Simulation summary

| compound | system | theory | remark | energy required for desorption of the etch product [eV] |
|---|---|---|---|---|
| AlF<sub>3</sub> in the amorphous phase | reaction AlI* + 2 F* → Al vacancy + AlF2I(g) at a top Al atom (originally bonded to 5 F), A = 1.39 nm² per surface cell | ωB97M-V//r2SCAN+rVV10 | not checked against measurements; one site of one small amorphous model | 4.06 |
| chlorinated monoclinic HfO2(-111), with 9.2 Cl per nm² | reaction Hf(PEt3)2* + 4 Cl* → Hf vacancy + HfCl4(PEt3)2(g) at a top Hf atom (originally bonded to 4 O and 3 Cl), 1.31 nm² cell | r2SCAN+rVV10 | not checked against measurements; crowded by its periodic images; includes the strain of a crowded layer; may include a rearrangement of the surface | 2.16 |